Computed values

compound  symmetry  functional  volume [Å³/atom]
Hf₂ZrTaGaSi  C2  r²SCAN  18
ZnSn₂SiO₅  P2₁/c  r2SCAN+rVV10  15